DFT results

Calculations on SnSc₃O (Pm3̄m, #221) with HSE06 yield a calculated band gap of 0.0 eV.